niobium germanium carbide MAX phase [#194] was studied in MS-PBEl, where its cell volume per atom equals 14 Å³/atom. Au2InMg4 [#166] was studied in PET-MAD-S 1.6 (machine-learned potential), where its cell volume per atom equals 20 Å³/atom. Within LDA, Al3As6Ga2In [#156] is found to have a cell volume per atom of 23 Å³/atom. As2B5N3 [#44] was studied in LDA, where its cell volume per atom equals 8 Å³/atom. Al5NbTi2 [#25] was studied in HSE06, where its cell volume per atom equals 16 Å³/atom. Within MACE-MPA-0 (machine-learned potential), CHfN3Nb3 [#99] is found to have a cell volume per atom of 11 Å³/atom. Sr2HgO3 [I4/mmm] was studied in SevenNet-l3i5+D3(BJ) (machine-learned potential), where its cell volume per atom equals 16 Å³/atom. Within rigid-ion Morse (force field), ordered Mg0.75Zn0.25O [#65] (+1.2% equibiaxial strain in (001)) is found to have a cell volume per atom of 10 Å³/atom.